formula; case; functional; remark; log10 of the reaction probability per gas-surface collision at 300 °C
Co(CH2CHCH2)(CO)3_ad → Co(CO)3_ad + CH2CHCH2_ad on Co-precovered CoSi2(111) (Si-term., 6.1 Co_ad/nm²); 1.49 nm² cell; harmonic transition-state theory on rev-vdW-DF2; "this method missed its lab check on clean surfaces' barriers; the barrier may be far too high, as the path may not begin at the reactant's lowest pose; a lower path, on which other bonds change too, may exist; only an estimate, as no saddle converged; may be too fast, as any rise to the separated fragments isn't counted"; 0.0